Simulation summary

GGA-PBEsol run on CsVTe2 (cesium vanadium telluride) (C2/c, #15) finished: formation energy = -0.55 eV atom⁻¹
r²SCAN+D3(BJ) run on Zn6SeS5 (P31m, #157) finished: formation energy = -0.99 eV atom⁻¹
HSE06 run on MgTl2SiTe4 (I-42m) finished: formation energy = -0.48 eV atom⁻¹
SCAN run on Ti2CS (R3m) finished: formation energy = -1.40 eV atom⁻¹
optB88-vdW run on InGa3AlAs5 (indium gallium aluminum arsenide) (Imm2, #44) (remark: doubtful: it includes the strain energy of another functional's geometry) finished: formation energy = -0.34 eV atom⁻¹
r²SCAN run on TaV3CN3 (P4mm, #99) finished: formation energy = -0.98 eV atom⁻¹
LAK run on KNaCd2BiAs (Imm2) (remark: doubtful: it includes the strain energy of another functional's geometry) finished: formation energy = -0.37 eV atom⁻¹
PET-OMat-S (machine-learned potential) run on ScInN2 (scandium indium nitride) (C2/m, #12) finished: formation energy = -0.81 eV atom⁻¹
HSE06 run on V4AuAlC2 (vanadium gold aluminum carbide) (P-6m2, #187) (remark: doubtful: it includes the strain energy of another functional's geometry) finished: formation energy = -0.55 eV atom⁻¹
PET-OMAD-S (machine-learned potential) run on Li5Pt (P4/mmm) finished: formation energy = -0.20 eV atom⁻¹
LDA run on Rb2ZrCl6 (R-3) finished: formation energy = -2.17 eV atom⁻¹
MS0 run on Ca4AsPF2 (Pmm2, #25) finished: formation energy = -2.25 eV atom⁻¹
r²SCAN+SOC run on KSr4 (R-3m) finished: formation energy = 0.09 eV atom⁻¹
MACE-MPA-0 (machine-learned potential) run on Co5In3 intermetallic (Im-3m, #229) finished: formation energy = 0.22 eV atom⁻¹
GGA-PBEsol run on Cu3Co intermetallic (Pmmm, #47) finished: formation energy = 0.13 eV atom⁻¹
r²SCAN run on Ga4TeS3Se2 (Cm, #8) finished: formation energy = -0.70 eV atom⁻¹
WC run on HfPb2GeO8 (Cmmm, #65) (remark: doubtful: it includes the strain energy of another functional's geometry) finished: formation energy = -1.63 eV atom⁻¹
PET-OMat-S (machine-learned potential) run on TaIr2Ga intermetallic (I4/mmm, #139) finished: formation energy = -0.57 eV atom⁻¹
GGA-PBEsol run on Ba2AgSb (barium silver antimonide) (R3m, #160) finished: formation energy = -0.54 eV atom⁻¹
GGA-PBEsol run on Sc2AlGaN4 (scandium aluminum gallium nitride) (C2/m, #12) finished: formation energy = -1.35 eV atom⁻¹
RPA@r²SCAN run on W2GaC (R3m) finished: formation energy = 0.06 eV atom⁻¹
GGA-PBEsol run on In3BiO7 (indium bismuth oxide) (Cmcm, #63) finished: formation energy = -1.30 eV atom⁻¹
r²SCAN run on MgCd4Te2S3 (Cm, #8) finished: formation energy = -0.83 eV atom⁻¹
MACE-MPA-0 (machine-learned potential) run on ScTiSnN (P63mc) finished: formation energy = -1.22 eV atom⁻¹